DFT results

GeTiO4 in Cmmm
functional: DFT (PBE)
minimum optical phonon frequency ω_min at the Γ point (imaginary modes negative): 65.93 cm-1

O4 Ta1 Ti1 in Pnc2, No. 30
functional: PET-OMat-S (machine-learned potential)
minimum optical phonon frequency ω_min at the Γ point (imaginary modes negative): 58.72 cm-1